## Rb2LiGaF6 (space group P-3m1, no. 164)
r2SCAN meta-GGA results
E_form: -3.1 eV/atom

## Cs2SiP2 (space group Ibam)
HSE06 hybrid DFT results
calculated bandgap: 2.0 eV

## Mo2IBr6 (space group Cm, no. 8)
r2SCAN meta-GGA results
net magnetic moment μ: 0.0 μ_B/atom

## CeNi11Sb (space group Imm2, no. 44)
DFT (PBE) results
density ρ: 8.99 g/cc
energy relative to competing phases: 56 meV per atom
cohesive energy: 4.72 eV/atom
electronic DOS g(EF): 1.35 per eV per atom